Computed values

- clean Ir(111), reaction Cu(acac)2 → Cu(acac)* + acac* (dissociative adsorption), 1.02 nm² surface cell: RPBE//r²SCAN+rVV10 (remark: r2SCAN+rVV10 missed its lab check on barriers; a higher saddle may lie on the way; a lower path may exist; crowded by its periodic images; the saddle covers only a later part of the step; the saddle covers only part of the step) reverse barrier height E$_{b}$,rev 0.52 eV
- dissociation of adsorbed cyclo[CH$_{2}$CH$_{2}$CH$_{2}$CH$_{2}$CH$_{2}$CH$_{2}$] into cyclo[CH$_{2}$CH$_{2}$CH$_{2}$CH$_{2}$CH$_{2}$CH]* and H* on Si/Ti-terminated Ti$_{5}$Si$_{3}$(0001): optB88-vdW//rev-vdW-DF2 (remark: not checked against measurements; the program warned about an electronic state) ΔE$_{r}$ (each adsorbed species calculated separately) -1.58 eV
- silicon (Si), tellurium–tellurium complex (Te$_{Si}$–Te$_{Si}$), charge +2, atom: Te with 3 Si at 2.58 Å, part of the defect: HSE06 ΔSCF on r²SCAN geometries (remark: such values missed their lab check, which had only other elements; one k-point can split like atoms by about 0.3 eV) Te 3d core-level shift with respect to Te_Si in the +2 charge state -0.81 eV
- Eu-doped polar orthorhombic HfO$_{2}$ (Pca2₁) with Eu on 18.8% of cation sites and charge-compensating vacancies on 4.69% of O sites, σ = 0, Hf$_{26}$Eu$_{6}$O$_{61}$ SQS (one configuration), monodomain, direction 1 = longest axis, direction 3 = +P defined from the fluorite structure: DFT-PBEsol (remark: not checked against measurements; the polar phase is strongly distorted; a more distorted form of the stress-free polar phase is lower) d31 3.0 pm/V, d32 -1.4 pm/V, d15 5.2 pm/V, d24 9.3 pm/V
- Na adatom on freestanding pristine 1H-WSe$_{2}$ monolayer, biaxially stretched by 6%: r²SCAN+rVV10 (remark: not checked against measurements) cross-layer diffusion barrier starting at the landing site 2.96 eV
- gaseous TaOF, name: fluorooxotantalum: G0W0@ωB97X-D3(BJ)//ωB97X-D3(BJ) (remark: not checked against measurements; spin-contaminated) ionization energy of occupied level 7, counted from the highest, degenerate levels grouped 28.0 eV, ionization energy of occupied level 8, counted from the highest, degenerate levels grouped 36.4 eV
- α-Ga$_{2}$O$_{3}$ (R-3c) with H at 2.08% of the O positions and a dopant density of 1.3 × 10²¹ /cm³, without spin-orbit coupling, periodic arrangement of neutral dopant atoms, undoped bulk r2SCAN cell dimensions: LAK on r²SCAN geometries (remark: not checked against measurements) penetration of the Fermi level into the conduction band of the impurity-free host with as many electrons in a uniform positive background 1.261 eV
- amorphous In-Ga-Zn oxide (In:Ga:Zn = 2:1:1), O atom (of a hydroxyl; neighbours In at 2.18 Å (which has 5 O), In at 2.30 Å (6 O), In at 2.31 Å (5 O); H at 0.973 Å; 0.97 Å from the defect) at an O vacancy holding two H (charge +2; as one H on metal and a hydroxyl; the missing O was bonded to 1 In, 2 Ga and 1 Zn; nearest metals Ga at 1.7 Å, Zn at 2.0 Å, In at 2.2 Å, Ga at 2.9 Å and In at 3.8 Å): LAK on r²SCAN geometries (remark: such values missed their lab check; a learned potential made the glass) ¹⁷O NMR quadrupolar coupling parameter C_Q -6.82 MHz, η$_{Q}$ 0.43
- monoclinic HfO2 (P21/c), Ca on Hf's site next to Si on Hf's site, charge -2, atom: O with 1 Si at 1.62 Å, 1 Hf at 2.01 Å and 1 Ca at 2.30 Å, 1.6 Å from the defect: PBEsol ΔSCF on r²SCAN geometries (remark: such values missed their lab check) O 1s core-level shift relative to the same site in the perfect crystal 0.16 eV, O 1s BE shift referenced to the mean over O sites in the pristine host -0.07 eV
- thermal ALD MoSi$_{2}$ grown on Si-terminated (10-11) hexagonal MoSi$_{2}$ with Mo(PF$_{3}$)$_{6}$, SiH$_{4}$ and H$_{2}$ dosed in that order, doses: 10 Pa for 2 s then 100 Pa for 10 s then 100 Pa for 10 s, with 5 s purges: a mean-field microkinetic model on rev-vdW-DF2 (worse than guessing on published processes) (remark: this model missed its lab check; no growth of MoSi2; that may be false, as this functional puts deposition too far uphill) net areal density of Mo atoms added per cycle at 100 °C 0.00 atoms/nm², net areal density of Si atoms added per cycle at 100 °C 0.00 atoms/nm², net areal density of Mo atoms added per cycle at 200 °C 0.00 atoms/nm², net areal density of Si atoms added per cycle at 200 °C 0.00 atoms/nm², net areal density of Mo atoms added per cycle at 300 °C 0.00 atoms/nm², net areal density of Si atoms added per cycle at 300 °C 0.00 atoms/nm²
- hydroxylated α-Al$_{2}$O$_{3}$(0001) (15.3 bridging OH/nm²), Mg atom (bonded to 3 O of the surface) of the adsorbed product of the step O-H* + O-Mg(C5H5)* → (O)2Mg* + CpH (earlier: MgCp2 binds at O-H and loses Cp as CpH), surface concentration Γ = 0.73 nm⁻²: r²SCAN ΔSCF on r²SCAN+rVV10 geometries (remark: not checked against measurements; the product may have lower forms) ΔBE of Mg 2p3/2 vs. 10-fold C-coordinated Mg in gas-phase Mg(C5H5)2 -2.70 eV, initial-state part of the Mg 2p3/2 shift (relative to Mg bonded to 10 C in gaseous MgCp2) -2.36 eV, final-state (screening) part of the Mg 2p3/2 shift (relative to Mg bonded to 10 C in gaseous MgCp2) -0.34 eV
- elementary step SiH$_{2}$I$_{2}$* → SiHI$_{2}$* + H* on the Co/Si-terminated CoSi(100) surface precovered by 2.6 acac nm⁻², 1.56 nm² cell, acac: acetylacetonate: optB88-vdW//rev-vdW-DF2 (remark: the same calculation in rev-vdW-DF2 missed its lab check on clean surfaces' barriers) reverse activation barrier from the separately adsorbed products 0.36 eV, E$_{TS}$ relative to the gas-phase reactant -1.07 eV